Calculated properties

Task: estimate the HSE06 result for TiTaZn4 (P4/mmm).
Answer: bulk elastic modulus 116 GPa

Task: estimate the HISS result for ZrVN2 (Pmma).
Answer: computed band gap Eg 0.00 eV

Task: estimate the PBEsol result for FeGa2Te4 (P-42m) (-3.6% uniaxial strain along [001], other dimensions held) (remark: not the ground state).
Answer: min. optical phonon freq. at Γ (imag. as negative) 49.32 cm-1

Task: estimate the PBEsol result for Cu6ZnGe (P-6m2).
Answer: formation enthalpy -0.06 eV per atom

Q: What does PBEsol give for Au2AgZn (Fm-3m) (at 16 GPa)?
A: The average volume per atom is 14.8 Å3/atom.

Q: What does PET-MAD-S 1.6 (machine-learned potential) give for delta-AuSn (-1% uniaxial strain along [0001])?
A: The min. optical phonon freq. at Γ (imag. as negative) is 45.92 cm-1.

Task: estimate the TPSS result for AlBP2 (P3m1) (at 10 GPa).
Answer: computed band gap Eg 0.30 eV

Task: estimate the MACE-MPA-0+D3(BJ) (machine-learned potential) result for Al3As2P (Imm2) (remark: without LO-TO splitting).
Answer: ω_max(Γ) 406 cm-1

Task: estimate the r²SCAN result for In2Ga3As4Sb (R3m) (-2% biaxial strain in the (0001) plane).
Answer: average volume per atom 25.5 Å3/atom

Q: What does r²SCAN give for BaMgAsBr (P4/nmm) (+1% biaxial strain in the (110) plane)?
A: The ε⊥ (normal to the (110) plane) is -0.502 %.

Q: What does PBEsol give for Mg4Zn3O7 (I4/mmm) (-1.5% biaxial strain in the (001) plane)?
A: The computed direct band gap is 2.839 eV.

Task: estimate the PBEsol result for TaNiGa (F-43m).
Answer: average volume per atom 15.2 Å3/atom

Q: What does DD-RSH-CAM give for Ba3SrNb2O9 (P-3m1) (+3% uniaxial strain along [11-20], other dimensions held)?
A: The computed band gap Eg is 5.64 eV.

Task: estimate the r²SCAN result for ReRhCoSi (F-43m) (on the lattice of MnRhCoSi).
Answer: near-Fermi-level density of states (DOS, window half-width ≈ 0.2 eV) 0.814 states/eV per atom, mean magnitude of the group velocity on the Fermi surface 2.872 10⁵ m/s, spin polarisation of the electronic states near the Fermi level -30.92 % and highest spin moment of any atom 1.802 μ_B

Task: estimate the HSE06 result for NaHf2N3 (P-3m1) (+0.5% biaxial strain in the (0001) plane).
Answer: computed direct band gap 3.691 eV, strain energy 0.977 meV/atom and average of the two in-plane principal stresses (tension taken as positive) 2.460 GPa

Q: What does r²SCAN give for Sc4As3S (Cmmm) (on the lattice of Sc4As3Se) (remark: without LO-TO splitting)?
A: The ω_max(Γ) is 277 cm-1.